Computed values

Within DFT (r2SCAN), Sc₂Ni₂B₈H in Amm2 (NM calculation) is found to have a density ρ of 4.58 g/cm^3, an atomization energy per atom of 5.77 eV atom⁻¹ and a N(E_F) of 0.366 per eV per atom.

Within DFT (r2SCAN), AcAsO₄ in P2₁/c is found to have a density ρ of 6.80 g/cm^3, a decomposition energy (negative if stable) of -384 meV/atom and an atomization energy per atom of 5.61 eV atom⁻¹.

Within r2SCAN+rVV10, TlCu₄Se₃ in P4/mmm is found to have a density ρ of 7.62 g/cm^3, a decomposition energy (negative if stable) of 20 meV/atom, an atomization energy per atom of 3.61 eV atom⁻¹ and a N(E_F) of 0.33 per eV per atom.

CeOs2B2 in I4/mmm was studied in DFT (r2SCAN), where its density ρ equals 11.76 g/cm^3, its decomposition energy (negative if stable) equals 121 meV/atom, its atomization energy per atom equals 6.93 eV atom⁻¹ and its N(E_F) equals 0.91 per eV per atom.

Within DFT (r2SCAN), Lu3Y2Pt2In in Cmcm is found to have a density ρ of 10.31 g/cm^3, a decomposition energy (negative if stable) of 102 meV/atom, an atomization energy per atom of 5.22 eV atom⁻¹ and a N(E_F) of 0.89 per eV per atom.

C14 HfAl₂ in P6₃/mmc was studied in DFT (r2SCAN), where its density ρ equals 7.53 g/cm^3, its decomposition energy (negative if stable) equals -50 meV/atom, its atomization energy per atom equals 5.03 eV atom⁻¹ and its N(E_F) equals 0.28 per eV per atom. Measurements on it find a density of 7.532 g/cm³ (X-ray).

Within r2SCAN+rVV10, Ba4O3I2 in C222 is found to have a density ρ of 5.15 g/cm^3, a decomposition energy (negative if stable) of 50 meV/atom and an atomization energy per atom of 4.87 eV atom⁻¹.

Within DFT (r2SCAN), MgMoZnB₂ in P3m1 is found to have a density ρ of 5.62 g/cm^3, a decomposition energy (negative if stable) of 197 meV/atom, an atomization energy per atom of 4.37 eV atom⁻¹ and a N(E_F) of 0.51 per eV per atom.